a dielectric-dependent hybrid + spin-orbit coupling run on silver niobate/SrZr0.75Hf0.25O3 on a (001) NdScO3 substrate (remark: this method failed a lab check: barrier for electrons) finished: conduction band step from AgNbO3 to SrZr0.75Hf0.25O3 = 2.42 eV
r2SCAN+rVV10 with HSE06 band edges run on Pnma lanthanum chromite (001)/Pna21 cadmium diphosphide (100) junction finished: valence band step from CdP2 to LaCrO3 = -1.42 eV, conduction band step from CdP2 to LaCrO3 = 0.867 eV